Simulation summary

At the GLLB-SC level, Ge2N2O [Cmc21] ([001] axis strained uniaxially by -1.5%) shows a harmonic average of the effective mass of holes over crystal directions of 1.730 mₑ.
According to LDA, Cd3MnTe4 [Pmm2] has a harmonic average of the effective mass of holes over crystal directions of 0.219 mₑ and a maximum spin magnetic moment on a single atom of 4.331 μB.
According to PBEsol, O4SiTi [P321] has a harmonic average of the effective mass of holes over crystal directions of 1.577 mₑ.
At the PBEsol level, AlInO6Sc2 [R3] ((0001) biaxial strain, ε_∥ = +2%, ε_⊥ = 0) (remark: doubtful) shows a harmonic average of the effective mass of holes over crystal directions of 1.728 mₑ.
According to PBEsol, O9Sr3Ti2Zr [P-3m1] (-1.5% (11-20) biaxial strain) has a harmonic average of the effective mass of holes over crystal directions of 1.187 mₑ, a strain-induced change in total energy of 6.542 meV/atom and a direction-averaged in-plane stress σ_ip (positive for tension) of -5.442 GPa.
According to r2SCAN, HfO4Zr [P-421m] has a harmonic average of the effective mass of holes over crystal directions of 1.939 mₑ.
According to vdW-DF2, Mo2S3Te [P3m1] (-3% biaxial strain in the (0001) plane) has a harmonic average of the effective mass of holes over crystal directions of 1.725 mₑ.
According to revPBE+SOC, a freestanding sheet of Sb2Se2Te has a harmonic average of the effective mass of holes over crystal directions of 0.490 mₑ.
At the LDA level, SnGe2SiO8 [Cmm2] shows a harmonic average of the effective mass of holes over crystal directions of 1.350 mₑ.
According to r2SCAN, Hf2N2O [P-3m1] has a harmonic average of the effective mass of holes over crystal directions of 0.354 mₑ.
At the r2SCAN level, HfZrTi2O8 [Pmmm] (+2% biaxial strain in the (001) plane, other dimensions held) shows a harmonic average of the effective mass of holes over crystal directions of 2.299 mₑ, a strain-induced change in total energy of 17.10 meV/atom and a direction-averaged in-plane stress σ_ip (positive for tension) of 11.23 GPa.
At the PBEsol+D3 level, CaS4Zn3 [Amm2] (remark: doubtful) shows a harmonic average of the effective mass of holes over crystal directions of 0.511 mₑ.
At the LDA level, HfO4Sn [Cmmm] shows a harmonic average of the effective mass of holes over crystal directions of 1.637 mₑ.
According to PBEsol, Cd3O5Si [P4/nmm] ((001) biaxial strain, ε_∥ = +1%, ε_⊥ = 0) (remark: doubtful) has a harmonic average of the effective mass of holes over crystal directions of 1.163 mₑ.
According to rVV10, Ge2O5Y2 [P-3m1] has a harmonic average of the effective mass of holes over crystal directions of 1.815 mₑ.
At the rev-vdW-DF2 level, Mo3O12W [Pm] ([100] axis strained uniaxially by -2.4%) shows a harmonic average of the effective mass of holes over crystal directions of 1.711 mₑ, a strain-induced change in total energy of 4.787 meV/atom and a σ (uniaxial, tension positive) of -5.113 GPa.
According to PBE+D3(BJ), In4S3Se [P-3m1] (+1% (0001) biaxial strain) has a harmonic average of the effective mass of holes over crystal directions of 0.182 mₑ, a strain-induced change in total energy of 1.355 meV/atom and a direction-averaged in-plane stress σ_ip (positive for tension) of 0.817 GPa.
According to PBEsol, BaSrZn2O2S2 [Amm2] has a harmonic average of the effective mass of holes over crystal directions of 0.642 mₑ.
At the PBEsol level, MgAg2SnS4 [I-4] shows a harmonic average of the effective mass of holes over crystal directions of 0.360 mₑ.
At the PBEsol level, Cr4S3Se3 [R3] ([0001] axis strained uniaxially by -0.8%) (remark: doubtful: the gap is so narrow that the bands may be inverted) shows a harmonic average of the effective mass of holes over crystal directions of 0.334 mₑ.
At the PBE level, ZrSi5N8 [Pm] shows a harmonic average of the effective mass of holes over crystal directions of 1.211 mₑ.
At the r2SCAN level, AlGaLu2O6 [R3] shows a harmonic average of the effective mass of holes over crystal directions of 1.908 mₑ.
According to mBJ, HfKLaO4 [P4/nmm] (cell parameters taken from KLaTiO4) has a harmonic average of the effective mass of holes over crystal directions of 1.780 mₑ.
According to PBEsol, YScAlN3 [I4mm] (remark: doubtful: the gap is so narrow that the bands may be inverted) has a harmonic average of the effective mass of holes over crystal directions of 0.385 mₑ.
According to PBEsol, AgI2Rb [P-3m1] (cell parameters taken from RbAgBr2) has a harmonic average of the effective mass of holes over crystal directions of 0.618 mₑ.
At the PBEsol level, SnSiC2 [P3m1] (+2.4% biaxial strain in the (0001) plane) shows a harmonic average of the effective mass of holes over crystal directions of 0.414 mₑ.
At the LDA level, MgO4Zn3 [P3m1] shows a harmonic average of the effective mass of holes over crystal directions of 0.633 mₑ.
According to PBE+D4, Cu7O4Tl [C2/m] has a harmonic average of the effective mass of holes over crystal directions of 0.403 mₑ.
According to LDA, perovskite CdCsF3 (remark: doubtful) has a harmonic average of the effective mass of holes over crystal directions of 0.894 mₑ.
According to PBE, CuInW2O8 [P2] (remark: doubtful) has a harmonic average of the effective mass of holes over crystal directions of 3.111 mₑ.
At the MS2 level, LuO6Pb2Ta [R3] shows a harmonic average of the effective mass of holes over crystal directions of 1.042 mₑ.
At the GLLB-SC level, Ge2Pt3SiTi3 [I-4m2] (+4.5% (001) biaxial strain) shows a harmonic average of the effective mass of holes over crystal directions of 0.635 mₑ.